Simulation summary

Within DFT-PBEsol, an isolated sheet of GeSb₂Te₄ is found to have an a-axis length of 4.183 Å, a mean NN distance of 2.945 Å and a distance between the outermost atomic planes of 10.92 Å.
Within DFT-PBEsol, rhombohedral Ta₇Fe₆ (R3̄m) is found to have an a-axis length of 4.891 Å, a lattice parameter c of 26.61 Å, a D_calc of 14.47 g/cm^3 and a mean NN distance of 2.541 Å.
ZrTi3Si4 (Pm) (at 2 GPa) was studied in DFT (LDA), where its a-axis length equals 5.001 Å, its b equals 3.619 Å, its lattice parameter c equals 6.516 Å, its D_calc equals 4.888 g/cm^3 and its mean NN distance equals 2.471 Å.
NiCuZn2 (Pmmm) (-1.2% biaxial strain in the (010) plane) was studied in DFT-PBE, where its a-axis length equals 2.666 Å, its b equals 3.498 Å, its lattice parameter c equals 5.369 Å, its D_calc equals 8.392 g/cm^3, its mean NN distance equals 2.566 Å and its shortest Cu–neighbor distance in the first coordination shell equals 2.597 Å.
cubic NiFe (Pm3̄m) was studied in DFT-PBE, where its a-axis length equals 2.853 Å, its D_calc equals 8.192 g/cm^3 and its mean NN distance equals 2.471 Å. When NiFe (tetrataenite, P4/mmm) is measured, the density is 8.28 g/cm³.
monoclinic Ti₄Fe₂O (C2/m) (+0.5% biaxial strain parallel to (001)) was studied in DFT-PBE (remark: doubtful), where its a-axis length equals 4.474 Å, its b equals 9.442 Å, its lattice parameter c equals 4.433 Å, its D_calc equals 5.670 g/cm^3, its mean NN distance equals 2.011 Å and its shortest Fe–neighbor distance in the first coordination shell equals 1.926 Å.
Within DFT (r2SCAN), rhombohedral Y₂O₃ (R3̄c) is found to have an a-axis length of 5.784 Å, a lattice parameter c of 15.08 Å, a D_calc of 5.148 g/cm^3, a mean NN distance of 2.236 Å and a minimum Y–neighbor distance d_min of 2.236 Å. As measured, Y2O3 (cubic, Ia-3) has a density of 5.03 g/cm³ (X-ray density).
Within DFT-PBEsol, rhombohedral Ga₃AlPAs₃ (R3m) is found to have an a-axis length of 3.967 Å, a lattice parameter c of 38.88 Å, a D_calc of 4.625 g/cm^3, a mean NN distance of 2.413 Å, a shortest Ga–neighbor distance in the first coordination shell of 2.356 Å and a maximum distance from Ga to its first-shell neighbors of 2.452 Å.